Calculated properties

Within GGA-PBEsol, Mn3Al2C in P4132, cubic is found to have a mean atomic volume of 10.8 Å^3/atom.

Within r²SCAN+rVV10, LuAg3Br6 in P-31c, trigonal is found to have a mean atomic volume of 27.7 Å^3/atom.